{"compound": "(11-20)-oriented LuCsS2 surface", "space_group": "R-3m, rhombohedral", "system": "5.9 Å thick film", "method": "PBEsol", "calculated band gap [eV]": 1.75}
{"compound": "Cu2BrCl", "space_group": "P-4m2", "method": "PET-OMAD-S+D3(BJ) (machine-learned potential)", "volume [Å³ per atom]": 19.4}
{"compound": "Ga3Al2P4As", "space_group": "R3m", "system": "(11-20) surface, 7.9 Å film", "method": "HSE06", "electron affinity [eV]": 3.96}
{"compound": "Pb4Hf2ZrSnO12", "space_group": "Amm2", "method": "PBE", "mean electron mass [electron masses]": 0.32}
{"compound": "(110)-oriented MgLiAs surface", "space_group": "F-43m, cubic", "system": "4.4 Å thick film", "method": "PBE", "surface energy [J/m²]": 0.60}
{"compound": "(110)-oriented cubic BN surface", "system": "3.8 Å thick film", "method": "PBEsol", "ionization potential [eV]": 6.27}
{"compound": "BiTeCl", "space_group": "P63mc", "system": "sheet, 1 layer", "method": "r²SCAN+D3(BJ)", "remark": "doubtful: it includes the strain energy of another functional's geometry", "energy of formation [eV per atom]": -0.61}
{"compound": "MgP2SnS6", "space_group": "C2, monoclinic", "system": "two-dimensional crystal, 1 monolayer", "method": "rev-vdW-DF2", "energy of formation [eV per atom]": -0.59}